initially bare monoclinic HfO2(-111), after adding 10.7 HF per nm², one impact of a neutral 25 eV Ar atom, normal impact, aimed 0.1 Å from the top Hf atom, perpendicular distances of the path 1.08 Å to F 1.5 Å above the top and 1.79 Å to F 0.9 Å above the top, slab temperature 0 K, depth zero at the host's highest atom, positive into the slab, negative above / r2SCAN molecular dynamics (remark: the total energy wasn't well conserved; one trajectory, not a mean) / E<sub>k</sub>(slab) after 44 fs 13.25 eV / E<sub>k</sub>(slab) after 57.5 fs 10.46 eV / E<sub>k</sub>(slab) after 71 fs 9.43 eV / E<sub>k</sub>(slab) after 83.6 fs 9.70 eV / E<sub>k</sub>(slab) after 124.1 fs 6.95 eV / E<sub>k</sub>(slab) after 490.3 fs 4.92 eV
AuAl<sub>2</sub> (Fm-3m, cubic), Bi at the Al position, Δμ<sub>i</sub> ≤ 0 and vacancy E<sub>f</sub> ≥ 0 as the only bounds on the rich limits, no limits from other compounds / PBEsol on r2SCAN geometries (remark: not checked against measurements) / defect formation energy of dissolved Bi, Au-rich chemical potentials, bulk Bi reference 1.15 eV / defect formation energy of dissolved Bi, Al-rich chemical potentials, bulk Bi reference 1.83 eV
amorphous In-Ga-Zn oxide (In:Ga:Zn = 3:1:2), In atom (bonded to 5 O; to 6 O without the defect; 3.19 Å from the defect) at an O vacancy holding two H (charge +2; as one H on metal and a hydroxyl; the missing O was bonded to 4 In; nearest metals In at 2.1 Å, In at 2.3 Å, In at 2.3 Å, In at 2.6 Å and Ga at 3.5 Å) / LAK on r2SCAN geometries (remark: such values missed their lab check, which had only other elements; a learned potential made the glass) / C_Q(¹¹⁵In) 70 MHz
C (Fd-3m, cubic), tin replacing carbon at the Shockley partial of 90° character, Burgers vector 1/6⟨112⟩, line along ⟨110⟩, glide plane (111), core structure: glide set, with the double-period reconstruction, one defect per 10.1 Å of line / HSE06 on r2SCAN geometries (remark: the same calculation in r2SCAN missed its lab check in Si; the core shifts or is rebuilt, so it depends on the defects' spacing) / E<sub>b</sub> to the dislocation (q = 0, E<sub>b</sub> > 0 attractive) 4.86 eV